DFT results

r2SCAN run on Y₅Pt₂In₄ (Pbam, #55), neutral Pt vacancy (V_Pt), platinum chemical potential at its upper limit finished: ΔEf = 2.75 eV
r2SCAN run on PbBe₃Al₂O₇ (P6₃mc, #186), neutral O vacancy (V_O), oxygen chemical potential at its upper limit finished: ΔEf = 6.62 eV
r2SCAN run on Ba₃Si₄Se (Pnma, #62), neutral Se vacancy (V_Se), selenium chemical potential at its upper limit finished: ΔEf = 4.74 eV
r2SCAN+U run on MnSiAs2O6 (P-1), neutral O vacancy, O-rich finished: ΔEf = 3.38 eV